Q: What does r2SCAN give for TiTa4NbC6 (#156)?
A: The resistivity from phonons at 300 K (in the basal plane) is 23.45 μΩ cm, the resistivity from phonons at 300 K (along c) is 25.28 μΩ cm, the electron-phonon coupling constant λ is 0.825 and the electrons' mean free path at 300 K is 3.818 nm.